Simulation summary

We ran GGA-PBEsol on CsGeSbI6 (P312) (remark: doubtful) and found that its hole effective mass mh* harmonically averaged over directions is 3.459 m_0.
When monoclinic CaAsPN4 (No. 9) is calculated with GGA-PBEsol, the hole effective mass mh* harmonically averaged over directions is 1.640 m_0, the Hill-averaged shear modulus GH is 47.51 GPa, the polycrystalline Young's modulus (Hill) is 119.5 GPa, the largest normal-mode wavenumber at the simulation cell's Brillouin-zone center is 1028 cm^-1, the ΔH_mix relative to CaP2N4 (Cc) and CaAs2N4 (Cc) is 12.3 meV per atom and the polycrystalline Poisson's ratio ν (Hill average) is 0.258.
We ran GGA-PBEsol on monoclinic PbSnK4Se2Te2 (No. 6) and found that its hole effective mass mh* harmonically averaged over directions is 0.506 m_0, its Hill-averaged shear modulus GH is 6.38 GPa, its polycrystalline Young's modulus (Hill) is 16.67 GPa, its largest normal-mode wavenumber at the simulation cell's Brillouin-zone center is 214.0 cm^-1, its ΔH_mix relative to K2PbSeTe (P21/m) and K2SnSeTe (P21/m) is 0.174 meV per atom and its polycrystalline Poisson's ratio ν (Hill average) is 0.306.
We ran SG4 on rhombohedral Zn4HgS2Se3 (No. 160) and found that its hole effective mass mh* harmonically averaged over directions is 0.252 m_0.
When tetragonal rubidium tetrachlorozincate (Rb2ZnCl4) (No. 139) is calculated with v2-sregTM, the hole effective mass mh* harmonically averaged over directions is 0.930 m_0.
When orthorhombic NaPSSe2 (No. 71) is calculated with r²SCAN (remark: doubtful), the hole effective mass mh* harmonically averaged over directions is 0.795 m_0.
When NaTaN2 (I-42d) is calculated with GGA-PBEsol (remark: doubtful), the hole effective mass mh* harmonically averaged over directions is 1.323 m_0.
We ran r²SCAN on rhombohedral Be3HgS3Se (No. 160) and found that its hole effective mass mh* harmonically averaged over directions is 0.695 m_0.
We ran HSE06 on monoclinic NbRb2CsSe3Te (No. 8) and found that its hole effective mass mh* harmonically averaged over directions is 1.668 m_0.
We ran AM05 on monoclinic BaSrO4 (No. 12) and found that its hole effective mass mh* harmonically averaged over directions is 2.960 m_0.
We ran GGA-PBEsol on LaLu4AgS8 (R3m) and found that its hole effective mass mh* harmonically averaged over directions is 0.888 m_0, its Hill-averaged shear modulus GH is 19.01 GPa, its polycrystalline Young's modulus (Hill) is 52.01 GPa, its c11 is 89.94 GPa and its c12 is 47.93 GPa.
We ran GGA-PBEsol on Cd2Pb2SeTe3 (P3m1) (remark: doubtful) and found that its hole effective mass mh* harmonically averaged over directions is 0.706 m_0.
We ran TASK on SrCaPd2O6 (Amm2) (remark: doubtful) and found that its hole effective mass mh* harmonically averaged over directions is 2.197 m_0.
We ran LDA on monoclinic InAlSi2O7 (No. 5) (remark: doubtful) and found that its hole effective mass mh* harmonically averaged over directions is 1.535 m_0.
When Nb2O2IBr3 (P1) is calculated with r²SCAN+D3(BJ) (remark: doubtful), the hole effective mass mh* harmonically averaged over directions is 5.563 m_0.
When tetragonal ZnTl2SiTe4 (No. 121) is calculated with GGA-PBEsol (remark: doubtful: the gap is so narrow that the bands may be inverted), the hole effective mass mh* harmonically averaged over directions is 0.393 m_0.
We ran GGA-PBEsol on BaSrMgB2S6 (Cm) (remark: doubtful) and found that its hole effective mass mh* harmonically averaged over directions is 0.653 m_0.
When monoclinic Cd2Pb2S3Te (No. 6) is calculated with vdW-DF3-opt1, the hole effective mass mh* harmonically averaged over directions is 0.522 m_0.
When Zr3TiN4O2 (Amm2) is calculated with r²SCAN+D3(BJ)-ATM (remark: doubtful), the hole effective mass mh* harmonically averaged over directions is 0.586 m_0.
When tetragonal ScCuBe2Te4 (No. 121) is calculated with HSE06 (remark: doubtful), the hole effective mass mh* harmonically averaged over directions is 0.692 m_0.
We ran GGA-PBEsol on monoclinic Al2GaScInN5 (No. 8) (remark: doubtful) and found that its hole effective mass mh* harmonically averaged over directions is 0.849 m_0.
When rhombohedral In2MgSiO6 (No. 146) is calculated with r²SCAN, the hole effective mass mh* harmonically averaged over directions is 4.308 m_0.
When monoclinic GaAlIn2S4 (No. 5) is calculated with TASK (remark: doubtful), the hole effective mass mh* harmonically averaged over directions is 0.270 m_0.
We ran GGA-PBEsol on Cs3RbMg4Bi4 (I4mm) and found that its hole effective mass mh* harmonically averaged over directions is 0.392 m_0, its Hill-averaged shear modulus GH is 10.99 GPa, its polycrystalline Young's modulus (Hill) is 27.27 GPa, its largest normal-mode wavenumber at the simulation cell's Brillouin-zone center is 238.2 cm^-1, its ΔH_mix relative to CsMgBi (P4/nmm) and RbMgBi (P4/nmm) is 1.339 meV per atom and its polycrystalline Poisson's ratio ν (Hill average) is 0.241.
We ran TM on rhombohedral Pd2Ti2GeSi (No. 160) and found that its hole effective mass mh* harmonically averaged over directions is 0.900 m_0.
When monoclinic Al2GaBSb4 (No. 6) is calculated with r²SCAN, the hole effective mass mh* harmonically averaged over directions is 0.138 m_0.
We ran r²SCAN+D3(BJ)-ATM on tetragonal AlGaSrTe4 (No. 125) and found that its hole effective mass mh* harmonically averaged over directions is 0.551 m_0.
We ran GGA-PBEsol on tetragonal SnZnBeSiAs4 (No. 82) and found that its hole effective mass mh* harmonically averaged over directions is 0.138 m_0.
When rhombohedral Sr2RbO6At (No. 148) is calculated with EV93 (remark: doubtful), the hole effective mass mh* harmonically averaged over directions is 3.144 m_0.
When ScAuSe2 (R3m) is calculated with r²SCAN, the hole effective mass mh* harmonically averaged over directions is 0.319 m_0.
When monoclinic Mg2SrK2S4 (No. 12) is calculated with r²SCAN, the hole effective mass mh* harmonically averaged over directions is 1.087 m_0.
When rhombohedral Pb3SnSeTe3 (No. 160) is calculated with LDA (remark: doubtful: the gap is so narrow that the bands may be inverted), the hole effective mass mh* harmonically averaged over directions is 0.061 m_0.